Calculated properties

At the transition-state theory on r²SCAN+rVV10 level, the etch step (*Si)2(*SiF)SiF + MeOH(g) → (*Si)2(*SiF)Si(OCH3) + HF(g) (MeOH replacing F) on silicon (100) surface in the 2×1 reconstruction with one fluorine atom at each end of every dimer (in-plane cell area of 1.18 nm²) (remark: this method missed its lab check on barriers) shows a log₁₀[r(1 Torr, 25 °C)/s⁻¹] for reaction from the gas phase (r per free site) of -3.4, a log₁₀[r(1 Torr, 250 °C)/s⁻¹] for reaction from the gas phase (r per free site) of -1.3, a log₁₀[r(1 Torr, 600 °C)/s⁻¹] for reaction from the gas phase (r per free site) of 0.0, a log10 of the rate constant in s⁻¹ for reaction from the adsorbed state at 25 °C of -1.4, a log10 of the rate constant in s⁻¹ for reaction from the adsorbed state at 250 °C of 4.5 and a log10 of the rate constant in s⁻¹ for reaction from the adsorbed state at 600 °C of 7.6.

According to transition-state theory on r²SCAN+rVV10, the reaction O-Ru(C5H5)* + H2 → O-RuH* + CpH (co-reactant's ligand exchange; following O-H* + RuCp2 → O-Ru(C5H5)* + CpH; the grafted Ru is bonded to one O and one OH of the surface) on hydroxylated (101) surface of α-cristobalite SiO2, 4.9 OH nm⁻², all single silanols (surface supercell of 1.63 nm²) (remark: this method missed its lab check on barriers; a spin crossing wasn't calculated; the products lie above the transition state) has a log10 of the gas-surface reaction rate in s⁻¹ per free site at a reactant gas pressure of 1 Torr and 100 °C of -12.4, a log10 of the gas-surface reaction rate in s⁻¹ per free site at a reactant gas pressure of 1 Torr and 200 °C of -9.1, a log10 of the gas-surface reaction rate in s⁻¹ per free site at a reactant gas pressure of 1 Torr and 300 °C of -6.9, a log10 of the gas-surface reaction rate in s⁻¹ per free site at a reactant gas pressure of 1 Torr and 400 °C of -5.4, a log10 of the rate constant in s⁻¹ from the adsorbed state at 100 °C of -7.6 and a log10 of the rate constant in s⁻¹ from the adsorbed state at 200 °C of -3.3.